First-principles data

formula, space group, method, total magnetic moment per atom [μ_B/atom]
tetragonal Li3OsO4, #139, DFT-r2SCAN, 0.00
tetragonal LiCoCrO4, #76, DFT-r2SCAN, 0.29